{"formula": "elemental silicon (Si)", "case": "carbon–bismuth defect pair (C_Si–Bi_Si), most stable geometry for each charge state", "xc": "HSE06", "(+1/0) charge transition level above the VBM at -1.5% hydrostatic volume change [eV]": 0.779, "(+1/0) charge transition level above the VBM at +1.5% hydrostatic volume change [eV]": 0.756, "charge transition level ε(+1/0) relative to the VBM at -2% biaxial strain in the (001) plane, most favorable defect orientation [eV]": 0.676, "charge transition level ε(+1/0) relative to the VBM at +2% biaxial strain in the (001) plane, most favorable defect orientation [eV]": 0.566, "ε(+1/0) − E_VBM for the lowest-energy orientation under [110] uniaxial stress at -1% strain [eV]": 0.667, "ε(+1/0) − E_VBM for the lowest-energy orientation under [110] uniaxial stress at +1% strain [eV]": 0.689}
{"formula": "aluminium nitride (AlN)", "case": "titanium–magnesium defect pair (Ti_Al–Mg_Al), most stable geometry for each charge state", "xc": "HSE06", "remark": "not checked against measurements", "(+1/0) charge transition level above the VBM at -1.5% hydrostatic volume change [eV]": 0.197, "(+1/0) charge transition level above the VBM at +1.5% hydrostatic volume change [eV]": 0.228, "ε(+1/0) − E_VBM at -2% biaxial (001) strain [eV]": 0.270, "ε(+1/0) − E_VBM at +2% biaxial (001) strain [eV]": 0.143, "ε(+1/0) − E_VBM for the lowest-energy orientation under [100] uniaxial stress at -1% strain [eV]": 0.228, "ε(+1/0) − E_VBM for the lowest-energy orientation under [100] uniaxial stress at +1% strain [eV]": 0.199}